First-principles data

GeSiN₂O (space group Cm); PBE+D3(BJ); calculated smallest direct gap: 3.786 eV